Calculated properties

When a vacuum-separated Hf0.5Zr0.5O2 (111) slab containing 5 cation planes and constructed from the non-centrosymmetric orthorhombic structure (space group Pca2_1) (-1.5% in-plane biaxial strain, no adsorbates, polar axis along [001], Hf and Zr on alternating planes) is calculated with LDA on r2SCAN+rVV10 geometries (remark: not checked against measurements; it may have no barrier to the lower form; only metastable), the vacuum-level shift on going from the negatively to the positively polarised face is -1.98 eV.